Task: estimate the r2SCAN molecular dynamics result for the recoil ejection of Cl from the surface of rearranged form of bare monoclinic HfO2(001), then modified (added HCl: 0.9 per nm²) (kick along the outward normal to the Cl atom, which has 2 Cl-Hf bonds to the surface and lies 0.86 Å below the highest atom, 1.06 nm² cell at 0 K, one trajectory after a recoil of 6.909 eV) (remark: the fragment may still share charge with the slab where its flight was stopped).
Answer: greatest force pulling the Cl back 1.92 eV/Å, rise of the Cl at the greatest force 1.13 Å, angle of its flight from the normal (as the Cl comes clear) 8 degrees, kinetic energy of its lateral motion (as the Cl comes clear) 0.03 eV, kinetic energy of the slab (as the Cl comes clear) 0.57 eV and largest displacement in the slab (as the Cl comes clear) 1.54 Å